First-principles data

r2SCAN on HSE06 geometries gives a pair made of W incorporated on the Hf sublattice and Si incorporated on the Hf sublattice in monoclinic HfO2 (q = 0, S = 1, approximate C1 symmetry) a total net spin on hafnium atoms of 0.07 electrons, a total net spin on oxygen atoms of 0.43 electrons, a total net spin on silicon atoms of 0.01 electrons and a total net spin on tungsten atoms of 1.49 electrons.